First-principles data

* SrPtGa3 (Cmcm), (100) face, slab thickness = 6.3 Å: GAM (remark: doubtful: it includes the strain energy of another functional's geometry) E_surf 0.7 J m⁻²
* Ti4VGa3 (I4/mcm), (100) face, slab thickness = 10.0 Å: r²SCAN (remark: doubtful) E_surf 2.3 J m⁻²
* RuCoNi2 (R-3m), (11-20) face, slab thickness = 7.6 Å: PET-OMat-S (machine-learned potential) E_surf 2.3 J m⁻²
* ThNiSi (I41md), (110) face, slab thickness = 7.1 Å: DFT-LDA (remark: doubtful: it includes the strain energy of another functional's geometry) E_surf 1.8 J m⁻²
* ScZrIn (I4mm), (100) surface, 6.6 Å film: r²SCAN E_surf 1.5 J m⁻²
* Ca2Au2Cu (Immm), (100) face, slab thickness = 6.3 Å: AM05 E_surf 1.2 J m⁻²
* Al2SbBi (I-42d), (110) face, slab thickness = 8.8 Å: SevenNet-l3i5 (machine-learned potential) E_surf 0.4 J m⁻²
* Sc5RuAl4 (P4/mmm), (110) surface, 4.7 Å film: DFT-LDA (remark: doubtful: it includes the strain energy of another functional's geometry) E_surf 1.7 J m⁻²
* Rb2CdFCl3 (Immm), (010) surface, 12.9 Å film: r2SCAN+D3(BJ)-ATM E_surf 0.3 J m⁻²
* Zr2Ti3Ge4 (P21/c), (010) face, slab thickness = 3.4 Å: GGA-PBEsol E_surf 2.3 J m⁻²
* V4InC2As (P-6m2), (11-20) face, slab thickness = 7.6 Å: PET-OMat-S (machine-learned potential) E_surf 2.2 J m⁻²
* YRuSi (Pnma), (010) face, slab thickness = 8.6 Å: GGA-PBEsol E_surf 1.8 J m⁻²
* SrBiAs (Cmcm), (001) face, slab thickness = 8.7 Å: SG4 (remark: doubtful: it includes the strain energy of another functional's geometry) E_surf 0.4 J m⁻²
* Nb4Mo (I4/m), (110) face, slab thickness = 20.6 Å: DFT-LDA (remark: doubtful: it includes the strain energy of another functional's geometry) E_surf 2.9 J m⁻²
* ScNi5Al4 (P4/mmm), (110) surface, 6.1 Å film: LDA (VWN) (remark: doubtful: it includes the strain energy of another functional's geometry) E_surf 1.8 J m⁻²
* BaZnGe (P63/mmc), (11-20) face, slab thickness = 8.8 Å: MS-B86bl (remark: doubtful: it includes the strain energy of another functional's geometry) E_surf 0.6 J m⁻²
* Ta2NbP3 (R32), (10-10) surface, 9.9 Å film: HSE (remark: doubtful: it includes the strain energy of another functional's geometry) E_surf 2.8 J m⁻²
* Au2ZnAl2 (Pmmn), (010) face, slab thickness = 6.5 Å: r2SCAN+D3(BJ) E_surf 1.4 J m⁻²
* Na2Li2HfO4 (C2/m), (001) face, slab thickness = 12.2 Å: BEEF-vdW (remark: doubtful: it includes the strain energy of another functional's geometry) E_surf 0.5 J m⁻²
* YAgSe2 (P-421m), (001) surface, 4.3 Å film: rSCAN (remark: doubtful: it includes the strain energy of another functional's geometry) E_surf 0.3 J m⁻²
* Y3RuGa3Ge2 (P-62m), (10-10) surface, 17.9 Å film: r²SCAN E_surf 1.3 J m⁻²
* MnFeSi (P-62m), (10-10) face, slab thickness = 5.5 Å: r²SCAN E_surf 2.3 J m⁻²
* Hf4MoPd (P4/mmm), (110) face, slab thickness = 7.0 Å: MACE-MPA-0 (machine-learned potential) E_surf 1.8 J m⁻²
* Sc2CuGe2 (C2/m), (010) face, slab thickness = 6.0 Å: MACE-MPA-0 (machine-learned potential) E_surf 1.4 J m⁻²
* CrCo2 (Cmcm), (010) face, slab thickness = 6.4 Å: AM05 (remark: doubtful: it includes the strain energy of another functional's geometry) E_surf 3.8 J m⁻²
* L21 NbNi2Sn, (110) face, slab thickness = 13.0 Å: HSE (remark: doubtful: it includes the strain energy of another functional's geometry) E_surf 1.7 J m⁻²
* Pb5STe4 (C2/m), (010) surface, 6.7 Å film: r²SCAN E_surf 0.5 J m⁻²
* Nb5Mo4Ru (P4/mmm), (110) face, slab thickness = 6.8 Å: GGA-PBEsol E_surf 2.9 J m⁻²
* Au5Ag4Ge (P4/mmm), (101) face, slab thickness = 8.6 Å: MS-B86bl (remark: doubtful: it includes the strain energy of another functional's geometry) E_surf 0.9 J m⁻²
* ZrAuCu (P-6m2), (11-20) surface, 6.7 Å film: HSE (remark: doubtful: it includes the strain energy of another functional's geometry) E_surf 1.9 J m⁻²
* MgMnGe (P4/nmm), (100) surface, 3.8 Å film: MACE-MPA-0 (machine-learned potential) E_surf 1.1 J m⁻²
* AgSn2Se3 (Immm), (010) surface, 11.4 Å film: PET-OMat-S (machine-learned potential) E_surf 0.1 J m⁻²